First-principles data

RPBE//rev-vdW-DF2 run on Hacac adsorbed on Si-terminated IrSi(011) (axes b < a < c), Hacac: acetylacetone (enol) (remark: the same calculation in rev-vdW-DF2 missed its lab check) finished: adsorption energy (negative if bound) = -0.30 eV, formation energy (against CH4(g), H2O(g) and H2(g)) = 5.82 eV
scalar-relativistic MP2 run on Li + Ag system (two neutral atoms in free space), collision: head-on, energy: CM frame, electronic state: lowest found (remark: not checked against measurements) finished: distance of closest approach (at 1 eV) = 1.571 Å, distance of closest approach (at 3 eV) = 1.437 Å, distance of closest approach (at 10 eV) = 1.209 Å, distance of closest approach (at 30 eV) = 0.976 Å, distance of closest approach (at 100 eV) = 0.720 Å, distance of closest approach (at 300 eV) = 0.505 Å
hybrid DFT (HSE06) run on molecular N₂ trapped interstitially in an amorphous In/Ga/Zn oxide, In:Ga:Zn = 5:1:3, at a void-edge site hosting molecular N₂ at q = 0, neither N coordinated to a metal, EF = EC, N₂ gas reference (remark: a learned potential made the glass; not checked against measurements; without dispersion; one site in one model) finished: formation energy (charge 0) = 0.90 eV
PBE0-D3(BJ)//ωB97X-D3(BJ) run on electron-induced dipolar dissociation of gaseous WH₄ into H⁻ and rearranged WH₃⁺ (remark: not checked against measurements; a ground state's spin is unsure) finished: thermochemical threshold energy at 0 K = 10.81 eV